cubic InAg7 (space group Fm-3m), Pb at the In position, 1 in 4
functional: r²SCAN+rVV10
remark: doubtful: it includes the strain energy of another functional's geometry
substitutional energy: 0.8 eV

trigonal MoWSi4C6 (space group P3m1), Al at the Si position (site 1 of 4), 1 in 16
functional: HSE06
remark: doubtful: it includes the strain energy of another functional's geometry
substitutional energy: 0.4 eV

Sc5Si3 (space group P63/mcm), Hf substituting for Sc (8-fold site), 1 in 30
functional: vdW-DF-cx
remark: doubtful: it includes the strain energy of another functional's geometry
substitutional energy: 0.2 eV

rhombohedral AgPt2Mg4 (space group R-3m), Cd at the Ag position, 1 in 4
functional: LDA
remark: doubtful: it includes the strain energy of another functional's geometry
substitutional energy: 0.1 eV

monoclinic Zn6Ag6Sr (space group C2/m), Al at the Zn position (site 1 of 2), 1 in 12
functional: SOGGA
remark: doubtful: it includes the strain energy of another functional's geometry
substitutional energy: -0.1 eV

hexagonal MnBaCO3F2 (space group P6_3/m), Sr at the Ba position, 1 in 6
functional: r²SCAN
substitutional energy: 0.5 eV

TiNb2Mo (space group Fm-3m), W substituting for Nb, 1 in 32
functional: optB88-vdW
remark: doubtful: it includes the strain energy of another functional's geometry
substitutional energy: 0.0 eV

La2Zn2AsSbO2 (space group P4mm), Cd substituting for Zn, 1 in 8
functional: GGA-PBEsol
substitutional energy: 0.3 eV

rhombohedral Al8Mn5, Mg at the Al position (next to 9 Al and 3 Mn), 1 in 16
functional: r²SCAN
remark: doubtful: the reference from which the result counts may be unsound
substitutional energy: 0.7 eV

orthorhombic ZnPd4Sr2P3 (space group C222), Li at the Pd position (site 1 of 3), 1 in 12
functional: PET-OMAD-S (machine-learned potential)
substitutional energy: -0.2 eV

tetragonal Fe2YGeP (space group I4mm), S at the P position, 1 in 5
functional: GGA-PBEsol
substitutional energy: 0.3 eV

orthorhombic Pb4S2SeTe (space group Pmm2), I at the Te position, 1 in 4
functional: r²SCAN+rVV10+SOC
remark: doubtful: it includes the strain energy of another functional's geometry
substitutional energy: -0.5 eV